- Zr6Rh5Pt (space group Immm): DFT (r2SCAN) calculated band gap in the presence of spin-orbit coupling 0.00 eV
- La8Ir3AsTe4 (space group R-3m): r2SCAN+rVV10 calculated band gap in the presence of spin-orbit coupling 0.00 eV
- Pd4Cu3Bi (space group P4/mmm): hybrid DFT (HSE06) calculated band gap in the presence of spin-orbit coupling 0.00 eV
- BaHg2Tl2 (space group P42/mnm): DFT (r2SCAN) calculated band gap in the presence of spin-orbit coupling 0.00 eV
- Y3Ir2Cu2Si4 (space group Immm): DFT (r2SCAN) calculated band gap in the presence of spin-orbit coupling 0.00 eV
- BiMo6Se8 (space group R-3): DFT (r2SCAN) calculated band gap in the presence of spin-orbit coupling 0.00 eV
- SrCu2Sb2O4Se2 (space group I4/mmm): hybrid DFT (HSE06) calculated band gap in the presence of spin-orbit coupling 0.00 eV
- LaAu3Si2 (space group C2/m): DFT (r2SCAN) calculated band gap in the presence of spin-orbit coupling 0.00 eV
- Sr2AuGaP (space group P21/m): hybrid DFT (HSE06) calculated band gap in the presence of spin-orbit coupling 0.00 eV
- Pd3PtTe8 (space group C2/m): hybrid DFT (HSE06) calculated band gap in the presence of spin-orbit coupling 0.00 eV
- Ba3Pt4Sb4 (space group Immm): hybrid DFT (HSE06) calculated band gap in the presence of spin-orbit coupling 0.00 eV
- IrPdSi2 (space group Pmc21): DFT (r2SCAN) calculated band gap in the presence of spin-orbit coupling 0.00 eV
- BaSn3Sb2 (space group C2/m): hybrid DFT (HSE06) calculated band gap in the presence of spin-orbit coupling 0.00 eV
- Y2SnSe (space group R-3m): hybrid DFT (HSE06) calculated band gap in the presence of spin-orbit coupling 0.00 eV
- Pd2PbBi (space group Cmc21): DFT (r2SCAN) calculated band gap in the presence of spin-orbit coupling 0.00 eV
- Cs2CeTa2O7 (space group C2/m): r2SCAN+U calculated band gap in the presence of spin-orbit coupling 0.00 eV